First-principles data

ordered Cd0.5Zn0.5O (11-20) surface (space group P3m1), slab thickness = 6.8 Å
functional: PBEsol
electron affinity (EA): 4.97 eV

Ge2SSe, sheet
functional: LDA
electron affinity (EA): 3.52 eV

CK (100) surface (space group Immm), slab thickness = 7.0 Å
functional: HSE03
electron affinity (EA): 1.01 eV

AgHfRbTe3 (010) surface (space group P2_1/m), slab thickness = 12.5 Å
functional: HSE06
electron affinity (EA): 3.51 eV